DFT results

Compound  Space group  System  experiment  Theory  Remark  Result
tetragonal TiAu2Cu  P4/mmm, #123  (1 1 0) face, d_slab = 8.4 Å  -  BEEF-vdW  -  near-Fermi-level density of states (DOS, window half-width ≈ 0.2 eV) 0.641 states/eV per atom; degree of spin polarisation around EF 19.16 %; largest single-site spin moment (m_max) 0.900 Bohr magnetons
monoclinic CaLa3InSnGe4  Pm, #6  -  -  DFT-r2SCAN  -  volumetric mass density 6.242 g/cc; mean nearest-neighbor separation 2.866 angstrom; cell length a 7.626 angstrom; b-axis length 4.447 angstrom; c lattice constant 7.696 angstrom; β angle of the conventional unit cell 91.49 deg
LaNi2Si2  P4/nmm  -  -  DFT-r2SCAN  -  cell length a 4.071 angstrom; c lattice constant 9.703 angstrom
cubic RhAsS  P2_13, #198  -  -  DFT-HSE06  -  theoretical lowest direct band-gap energy E_dir 2.300 eV
Nb5Pd2  I4/mmm  -  -  DFT-PBEsol  -  near-Fermi-level density of states (DOS, window half-width ≈ 0.4 eV) 0.906 states/eV per atom
rhombohedral Sc2SbS  R3m, #160  (11-20) face, d_slab = 9.3 Å  -  HSEsol  doubtful: it includes the strain energy of another functional's geometry  surface energy γ 1.01 J/m^2
tetragonal Sr2IrCoSi2  P-4m2, #115  -  -  DFT (LDA)  -  near-Fermi-level density of states (DOS, window half-width ≈ 0.4 eV) 0.555 states/eV per atom
tetragonal Sc3Ru2Ga  P4/mmm, #123  -  -  DFT-r2SCAN  -  cell length a 3.264 angstrom; c lattice constant 9.638 angstrom; volumetric mass density 6.579 g/cc; mean nearest-neighbor separation 2.770 angstrom; average nearest-neighbor distance around Sc (CN = 14) 2.999 angstrom
orthorhombic Ti4CuAg5  Amm2, #38  -  -  DFT-PBEsol  -  near-Fermi-level density of states (DOS, window half-width ≈ 0.4 eV) 0.961 states/eV per atom; degree of spin polarisation around EF 4.30 %; largest single-site spin moment (m_max) 0.508 Bohr magnetons
trigonal BaIrPdO6  P312, #149  neutral H_i defect, 27-atom host supercell, chemical potentials taken from the elemental phases  -  r²SCAN-L  doubtful: it includes the strain energy of another functional's geometry  E_form -1.10 eV
In2Sn  C2/m  (110) surface, 8.4 Å film  -  DFT-PBEsol  -  near-Fermi-level density of states (DOS, window half-width ≈ 0.2 eV) 0.436 states/eV per atom
L12 VPd3  -  -  -  OFR2  -  net magnetization 0.32 μB per atom
tetragonal Pd2Au2Al  I4/mmm, #139  (0 0 1) face, d_slab = 9.0 Å  -  DFT-PBEsol  -  WF 5.12 eV
orthorhombic La2NiZn3  Pmm2, #25  Cd_Zn defect (next to 1 Ni and 2 Zn), 1/12 substitution  -  HSEsol  -  near-Fermi-level density of states (DOS, window half-width ≈ 0.4 eV) 0.599 states/eV per atom
Cs2ScCoBr6  P-3m1  (10-10) surface, 6.6 Å film  -  DFT-HSE06  -  conduction band minimum below the vacuum level 1.98 eV
orthorhombic Ti3Ru4Al  Pmmm, #47  Fe_Ru defect (next to 4 Al and 4 Ti), 1/16 substitution  -  DFT-r2SCAN  -  substitution energy 1.40 eV
orthorhombic VWGeSi3  Amm2, #38  Hf_W defect, 1/6 substitution  -  DFT-r2SCAN  -  cell length a 4.543 angstrom; b-axis length 4.554 angstrom; c lattice constant 7.944 angstrom; average nearest-neighbor distance at the 10-coordinate dopant site 2.680 angstrom; relative change in volume per atom 1.626 %
PtNi2  -  (010) slab, about 11 Å thick, with palladium in place of the outermost nickel  -  DFT-r2SCAN  -  WF 5.28 eV
Y2Pd6B  P4/mmm  neutral Pd vacancy (12-fold site), 36-atom cell  -  DFT-r2SCAN  -  near-Fermi-level density of states (DOS, window half-width ≈ 0.4 eV) 0.343 states/eV per atom
anti-CdCl2-type Y2C  -  (10-11) face, d_slab = 6.1 Å  -  DFT-r2SCAN  -  surface energy γ 1.26 J/m^2
Zr3PdAl3Ge2  P31m  Zn substituting for Ge, 1 in 6  -  PET-OMAD-S (machine-learned potential)  -  substitution energy 0.56 eV
Pt2NiCu2Al7  Cm  -  -  DFT (LDA)  -  near-Fermi-level density of states (DOS, window half-width ≈ 0.4 eV) 0.413 states/eV per atom
Co6Ga5Ge  Cmmm  -  -  DFT-r2SCAN  -  near-Fermi-level density of states (DOS, window half-width ≈ 0.4 eV) 0.450 states/eV per atom; degree of spin polarisation around EF 21.59 %; largest single-site spin moment (m_max) 0.637 Bohr magnetons
monoclinic TaMoAs4  P2/m, #10  -  -  DFT-PBEsol  -  vt (polycrystal) 3.148 km/s; θD from the mean sound velocity 403.6 K
orthorhombic Ru4Ni  Immm, #71  (0 0 1) face, d_slab = 6.5 Å  -  DFT-PBEsol  -  near-Fermi-level density of states (DOS, window half-width ≈ 0.2 eV) 1.230 states/eV per atom
hexagonal Sc2Ni3Si  P6_3/mmc, #194  -  -  DFT-r2SCAN  -  volume per atom 13.7 A^3/atom
rock-salt CaO  Fm-3m, #225  Bi_Ca defect, 1/16 substitution  undoped CaO (NaCl type, Fm-3m): band gap = 7.0 eV (approximate value)  r²SCAN+D3(BJ)-ATM  -  theoretical max. energy gap near EF 3.371 eV; theoretical energy of the lowest unoccupied state relative to the highest occupied state 0.000 eV
orthorhombic AuTlSb  Pna2_1, #33  neutral V_Au defect (site 2 of 2), 24-atom host supercell, chemical potentials taken from the elemental phases  -  rev-vdW-DF2  doubtful: it includes the strain energy of another functional's geometry  E_form 0.41 eV
orthorhombic Ga2Se3  -  neutral V_Se defect (3-fold site), 45-atom host supercell, Se-rich regime  -  DFT-r2SCAN  -  E_form 3.16 eV
orthorhombic ordered InP0.2As0.6Sb0.2  Imm2, #44  (0 1 0) face, d_slab = 8.7 Å  -  HSEsol  -  conduction band minimum below the vacuum level 3.89 eV
monoclinic Nb2Se  C2/m, #12  (1 0 0) face, d_slab = 6.9 Å  -  DFT-HSE06  -  theoretical band gap 0.00 eV
rhombohedral Ag2ZrCl6  R-3, #148  (0001) face, d_slab = 11.7 Å  -  DFT-HSE06  -  surface energy γ -0.01 J/m^2